First-principles data

revPBE run on beta-Co(1 1 1) slab, 8.0 Å film finished: WF = 4.61 eV [measured: Co (fcc, Fm-3m): work function 5 eV]